## ZnInGaO₄ (#160), point defect Zr(Ga), with the pure elements as reservoirs
r2SCAN with HSE06 band edges results
remark: not checked against measurements
formation energy with Fermi level in mid gap: -4.63 eV
most stable charge with Fermi level in mid gap: 1 e

## cubic Sc₂O₃, point defect Pᵢ, with the pure elements as reservoirs
rev-vdW-DF2 with HSE06 band edges results
remark: a lower state may be missing; an unsure finite-size correction; not checked against measurements
formation energy with Fermi level in mid gap: 3.69 eV
most stable charge with Fermi level in mid gap: 3 e

## tungstenite (WS₂) (#194), point defect Zr(W), with the pure elements as reservoirs
HSE06 results
remark: a hybrid suits this metal reservoir poorly; not checked against measurements
formation energy with Fermi level in mid gap: -1.46 eV
most stable charge with Fermi level in mid gap: -2 e
formation energy with Fermi level at valence band top (charge 0): -0.85 eV
formation energy with Fermi level at valence band top (charge -1): -0.64 eV
formation energy with Fermi level at valence band top (charge -2): 0.13 eV

## tetragonal BaTiO₃, point defect Hf(Ti), with the pure elements as reservoirs
r2SCAN with HSE06 band edges results
remark: the perfect host is probably unstable at 0 K; not checked against measurements
formation energy with Fermi level in mid gap: -1.03 eV
most stable charge with Fermi level in mid gap: 0.00 e

## ZnTe (#216), point defect Fᵢ, with the pure elements as reservoirs
rev-vdW-DF2 with HSE06 band edges results
remark: a lower state may be missing; not checked against measurements
formation energy with Fermi level in mid gap: -2.45 eV
most stable charge with Fermi level in mid gap: -1 e

## wurtzite GaN (#186), point defect O(N), with the pure elements as reservoirs
HSE06 results
remark: not checked against measurements
formation energy with Fermi level in mid gap: -2.46 eV
most stable charge with Fermi level in mid gap: 1 e
formation energy with Fermi level at valence band top (charge +1): -4.07 eV

## wurtzite BeO, point defect Coᵢ, with the pure elements as reservoirs
r2SCAN with HSE06 band edges results
remark: a lower state may be missing; not checked against measurements
formation energy with Fermi level in mid gap: 8.18 eV
most stable charge with Fermi level in mid gap: 1 e

## HfZrO₄ (#4), point defect Al(Zr), an ordered alloy, with the pure elements as reservoirs
rev-vdW-DF2 with HSE06 band edges results
remark: not checked against measurements
formation energy with Fermi level in mid gap: 3.06 eV
most stable charge with Fermi level in mid gap: -1 e

## rhombohedral YOF (R-3m), interstitial Mo, with the pure elements as reservoirs
r2SCAN with HSE06 band edges results
remark: a lower state may be missing; not checked against measurements
formation energy with Fermi level in mid gap: 4.28 eV
most stable charge with Fermi level in mid gap: 2 e

## monoclinic HfO2 (P21/c), P on Hf's site, with the pure elements as reservoirs
HSE06 results
remark: a hybrid suits this metal reservoir poorly; not checked against measurements
formation energy with Fermi level in mid gap: 6.64 eV
most stable charge with Fermi level in mid gap: 1 e
formation energy with Fermi level at valence band top (charge +1): 3.80 eV
formation energy with Fermi level at valence band top (charge -1): 10.16 eV

## MgO (#225), point defect Fe(Mg), with the pure elements as reservoirs
r2SCAN with HSE06 band edges results
remark: not checked against measurements
formation energy with Fermi level in mid gap: 3.64 eV
most stable charge with Fermi level in mid gap: 0.00 e

## orthorhombic Ta₃N₅, point defect Znᵢ, with the pure elements as reservoirs
r2SCAN with HSE06 band edges results
remark: a lower state may be missing; not checked against measurements
formation energy with Fermi level in mid gap: -0.21 eV
most stable charge with Fermi level in mid gap: 2 e

## BN (#216), point defect Asᵢ, with the pure elements as reservoirs
HSE06 results
remark: a lower state may be missing; not converged with the cell's size; the guest may have taken a host atom's site; not checked against measurements
formation energy with Fermi level in mid gap: 17.21 eV
most stable charge with Fermi level in mid gap: 0.00 e
formation energy with Fermi level at valence band top (charge +1): 14.43 eV
formation energy with Fermi level at valence band top (charge 0): 17.21 eV
formation energy with Fermi level at valence band top (charge -1): 20.31 eV

## YAG (Y3Al5O12) (Ia-3d), As on Y's site, with the pure elements as reservoirs
r2SCAN with HSE06 band edges results
remark: not checked against measurements
formation energy with Fermi level in mid gap: 8.70 eV
most stable charge with Fermi level in mid gap: 0.00 e

## rutile SnO₂ (#136), point defect Sc(Sn), with the pure elements as reservoirs
r2SCAN with HSE06 band edges results
remark: not checked against measurements
formation energy with Fermi level in mid gap: -3.08 eV
most stable charge with Fermi level in mid gap: -1 e

## GaAl₇N₈ (#8), point defect Ru(Al), an ordered alloy, on the 4b site with 4 N neighbours at a mean 1.89 Å, with the pure elements as reservoirs
r2SCAN with HSE06 band edges results
remark: not checked against measurements
formation energy with Fermi level in mid gap: 6.58 eV
most stable charge with Fermi level in mid gap: 1 e